[r2SCAN on HSE06 geometries] BN (F-43m), C on B's site next to interstitial H, charge +1, spin 1/2, about C3v symmetry, nucleus: N with 1 H at 1.04 Å and 3 B at 1.53 Å, 2.31 Å from the atom with the most spin: ¹⁴N nuclear quadrupole coupling constant = 0.81 MHz, ∫(ρ↑ − ρ↓) dV over the atom's Voronoi cell = 0.195 electrons
[r2SCAN+rVV10] (100) facet of LiF, ligand transfer F* + HBr → Br* + HF, which hands Br to a top Li atom (originally bonded to 5 F), 1.18 nm² cell (remark: the saddle may be that of another motion): r(Br-Li) at the TS, bond formed = 2.73 Å, r(H-F) at the TS, bond formed = 1.00 Å, H-Br separation at the saddle point (bond broken in the reaction) = 1.88 Å, F-Li separation at the saddle point (bond broken in the reaction) = 3.42 Å, lower-bound estimate of the imaginary harmonic frequency at the transition state = 79 cm⁻¹
[DFT-r2SCAN] amorphous ternary oxide containing gallium and zinc in a mole ratio of 1 to 5, Zn atom (neighbours O at 1.83, 1.95 and 1.95 Å; nearest metal Zn at 2.76 Å; 3.89 Å from the defect) at an O vacancy (charge +2; the missing O was bonded to 2 Ga and 1 Zn; nearest metals Zn at 2.3 Å, Ga at 2.9 Å, Ga at 2.9 Å, Zn at 3.0 Å and Zn at 3.2 Å) (remark: not checked against measurements; a learned potential made the glass; includes a lasting rearrangement of the glass; without the cell's charged background, about 0.2 eV higher per unit of positive charge; with the core hole its sign may differ): initial-state Zn 1s core-level binding energy shift relative to the Zn average in the defect-free film = 0.87 eV, initial-state zinc 1s core-electron binding energy minus that of the same atom without the defect = 1.02 eV
[harmonic transition-state theory on RPBE//rev-vdW-DF2] surface reaction HfH(NH2)Cl_ads → Hf(NH2)Cl_ads + H_ads on HfN(100), Hf/N termination: log10 of the forward rate constant in s⁻¹ at 200 °C = 6.1, log10 of the forward rate constant in s⁻¹ at 300 °C = 7.4, log10 of the forward rate constant in s⁻¹ at 400 °C = 8.3, log10 of the site-normalized backward rate constant in s⁻¹ at unit coverages, 300 °C = 9.1
[LAK on r2SCAN geometries] amorphous ternary oxide containing indium and gallium in a mole ratio of 1 to 2, Ga atom (neighbours O at 1.81, 1.84, 1.86 and 1.90 Å; nearest metal Ga at 2.70 Å; 3.43 Å from the defect) at an O vacancy (charge +2; the missing O was bonded to 1 In and 2 Ga; nearest metals Ga at 2.1 Å, In at 2.1 Å, Ga at 2.2 Å, Ga at 2.6 Å and Ga at 3.4 Å) (remark: such values missed their lab check; a learned potential made the glass): ⁷¹Ga NMR quadrupolar coupling parameter C_Q = 29.2 MHz, EFG tensor asymmetry = 0.29
[RPBE-D3//r2SCAN+rVV10] MeOH adsorbed on AlN(10-10), with one F on each top Al and one H on each top N, coverage 1.08 per nm², intact (remark: not checked against measurements): E_ad (negative values indicate attraction to the surface) = -0.68 eV
[DFT-r2SCAN] near-interface O vacancy in interface model 2 of SiO2 on Si(001), 1.4 Å into the Si from interface 1, total charge 0, reaction: Si-Si + H2S → Si-SH + H-Si (remark: one path at one site in one model; may include a change elsewhere in the stack; not checked against measurements): E_a,fwd = 1.10 eV, reverse activation energy = 1.65 eV, energy of reaction (final minus initial state) = -0.55 eV
[r2SCAN+rVV10] hydroxylated α-Al2O3(0001) with 15.3 bridging OH/nm², reaction O-H* + O-TaCl4* → (O)2TaCl3* + HCl (later ligand exchange; following O-H* + TaCl5 → O-TaCl4* + HCl; the grafted Ta is bonded to one O and two OH of the surface), 1.37 nm² cell (remark: not checked against measurements): energy change of reaction, final state = separated products = 0.78 eV, reaction energy to separated products at the most favourable site found = 0.58 eV, reaction energy to the adsorbed products, before desorption = 0.37 eV, energy cost of desorbing the gaseous product from the surface = 0.41 eV
[HSE06 at r2SCAN's lattice] beta-carborundum, V_Si-C_Si, 3C polytype, charge -1, Cs symmetry, local vibrational mode: the 3rd highest of 3, mostly of atoms other than the defect's C, in a phonon gap (remark: its lab check passed, but had no case like this): harmonic vibrational frequency = 707 cm⁻¹
[r2SCAN+rVV10] a-SiO2 (4.1 OH/nm²), reaction O-H* + O-Y(OH)2* → (O)2Y(OH)* + H2O (condensation; following O-H* + YCp3 → O-Y(C5H5)2* + CpH and then O-Y(C5H5)2* + H2O → O-Y(C5H5)(OH)* + CpH and then O-Y(C5H5)(OH)* + H2O → O-Y(OH)2* + CpH; the grafted Y is bonded to two O and one OH of the surface), 1.45 nm² cell (remark: a surface group had already gained or lost an atom, unlike in the equation; one patch of a glass that a learned potential made; the starting fragment isn't quite the equation's): TS bond length of the new H-O bond = 1.35 Å, TS bond length of the new Y-O bond = 2.46 Å, TS bond length of the scissile O-H bond = 1.11 Å, TS bond length of the scissile Y-O bond = 2.25 Å, lower bound on the imaginary barrier frequency ω‡ = 359 cm⁻¹
[r2SCAN+rVV10] bare Mo(110), band of the symmetric Mo-O stretch of OH bonded to three Mo (one mode per cell) at the reacting site before the step OH* → O* + H* (earlier: OH is adsorbed alone), 1.1 nm² cell (remark: not checked against measurements): integrated IR absorption intensity per cell, polarised along the surface normal = 0.3 km/mol
[HSE06 ΔSCF] amorphous Hf0.5Zr0.5O2 on amorphous SiO2, O atom (bonded to 1 Si at 1.64 Å and 2 Hf at 2.15 to 2.27 Å; 2.6 Å from the defect's centre; 0.2 Å into the amorphous SiO2 from the interface) at interstitial H (charge -1; 0.5 Å into the amorphous SiO2 from the interface) in a stack (remark: atoms' shifts narrowly missed their lab check; one small model of the interface; includes a wider rearrangement of the stack): O 1s core-level shift relative to the same atom in the defect-free structure = 0.65 eV
[LAK on r2SCAN geometries] amorphous multicomponent oxide with In, Ga and Zn cations in a mole ratio of 3:1:1, Zn atom (bonded to 5 O at 1.94 to 2.15 Å), defect-free, quenched sample 8 (remark: such values missed their lab check; a learned potential made the glass): ⁶⁷Zn NMR quadrupolar coupling parameter C_Q = 17.3 MHz
[DFT-r2SCAN] O vacancy decorated with 2 Cl atoms near the amorphous Al2O3/amorphous InGaZnO4 interface, 0.6 Å into the amorphous Al2O3 from interface 1 (remark: one site in one model; one charge is only metastable; the glass itself may hold the carrier; its depth differs with its charge; the same calculation in HSE06 missed its lab check): +2/+1 trap level above the valence band edge of amorphous InGaZnO4 = 0.20 eV, +2/0 trap level above the valence band edge of amorphous InGaZnO4 = 0.01 eV
[r2SCAN+rVV10] single Zr atom on Se-deficient freestanding monolayer InSe, one Se atom removed from the top surface, at the transition state for passing through: energy cost of deforming the sheet = 2.85 eV
[DFT-HSE06] an N dangling bond (backed by three Ga) with Se in place of the N near the interface of Al2SiO5 on GaN(0001), 1.2 Å into the GaN from interface 2, the N face, (000-1), of GaN against Al2SiO5 (remark: one site in one model; a metastable level; includes a wider rearrangement of the stack; the carrier is trapped on other atoms nearby; this method missed its lab check): energy of the +1/0 transition level relative to the valence-band edge of GaN = 0.80 eV